amorphous Ta₂O₅ with 4.7 OH/nm², reaction O-H* + AlEt3 → O-AlEt2* + C2H6 (first ligand exchange), surface supercell of 1.27 nm² / RPBE//r²SCAN+rVV10 (remark: r2SCAN+rVV10 missed its lab check on barriers; one patch of a glass that a learned potential made) / Ea (relative to the adsorbed state): -0.03 eV / TS energy vs. separated reactants: -0.12 eV / activation energy of the reverse reaction starting from the adsorbed products: 1.23 eV